According to r2SCAN+rVV10, a random alloy of Sc2Te2.25S0.75 (Fddd) has an E_f of -1.60 eV atom⁻¹. At the DFT-HSE06 level, interstitial Br diffusion in cadmium(II) telluride (1- charge state) (remark: this method missed its lab check) shows an E_mig for diffusion in three dimensions of 0.74 eV. At the r2SCAN+rVV10 level, PaTl₂RbCl₈ (P2/m) shows a calculated min. direct gap of 1.37 eV and a calculated E_gap with SO coupling of 1.25 eV. According to r2SCAN+rVV10 with HSE06 band edges, Tb_Sr in Al₂SrSe₄ (Cccm) (at the allowed chemical potentials that minimize its formation energy) has an E_form (EF at midgap) of 0.41 eV. According to r2SCAN with HSE06 band edges, Li on Mg's site in MgZnSeS (P3m1) (remark: further charges may be stable) has a zero-phonon line (ZPL) for electron capture at q = 0 of 2.00 eV, a lattice reorganization energy λ (e⁻ capture, initial q = 0) of 0.50 eV, a mean energy of the phonons coupled to electron capture by a center of charge 0 of 32 meV, a Huang–Rhys factor S (lower bound, electron capture, q = 0) of 15.5, a classical NMP barrier (e⁻ capture, initial charge state 0) of 1.14 eV and an emission maximum assuming radiative electron capture by a center of charge 0 of 1.51 eV. At the DFT-HSE06 level, a monoclinic calcium pyroniobate(10-1) slab (O termination above O and Ca, from the bulk band edges) shows an IP of 7.72 eV. At the DFT-HSE06 level, Al_Ge in germanium(IV) selenide (Fdd2) (8a site at (0, 0, 0)) (remark: further charges may be stable) shows a (0/1-) charge transition level above the VBM of 0.54 eV and a (0/1-) charge transition level below the CBM of 1.94 eV. At the r2SCAN with HSE06 band edges level, In_Ta in wolframite indium orthotantalate (remark: further charges may be stable) shows an unpaired-electron count n_unp at a net charge of 0 of 2, an unpaired-electron count n_unp at a net charge of -1 of 1 and an unpaired-electron count n_unp at a net charge of -2 of 0.00. According to r2SCAN with HSE06 band edges, Al on Hf's site in SrCa3Hf4O12 (Pm) (site 2c at 0.99 0.25 0.46) (remark: further charges may be stable) has a (0/1-) charge transition level above the VBM of 1.28 eV and a (0/1-) charge transition level below the CBM of 4.79 eV. According to r2SCAN+rVV10 with HSE06 band edges, Se_As in SrAs (P-62m) (Wyckoff position 4h (1/3, 2/3, 0.21)) (remark: further charges may be stable) has an unpaired-electron count n_unp at a net charge of 0 of 1 and an unpaired-electron count n_unp at a net charge of -1 of 0.00. According to DFT-r2SCAN, a PdUGe(101) slab (Pnma) (U₂PdGe termination above PdGe) has an average surface stress (fxx + fyy)/2 (positive in tension) of 1.1 N/m. According to r2SCAN with HSE06 band edges, Vac_O in SnK₂S₆O₂₁ (P-3) (at (0.18, 0.75, 0.47), Wyckoff 6g, synthesis conditions most conducive to this defect) (remark: further charges may be stable) has a formation energy in the +1 charge state with the Fermi level at the valence band maximum of -0.49 eV and a formation energy in the 0 charge state with the Fermi level at the valence band maximum of 0.53 eV.